Calculated properties

## OH adsorbed on hydroxylated monoclinic ZrO2(001), with 7.5 bridging OH per nm², adsorbed without dissociation, 0.93/nm²
r2SCAN+rVV10 results
d_min(O_ads-Zr_surf): 2.17 Å
O-H(surf)···O hydrogen bond length (shortest, H···O): 1.97 Å
largest Δr(O–H) upon adsorption: -0.008 Å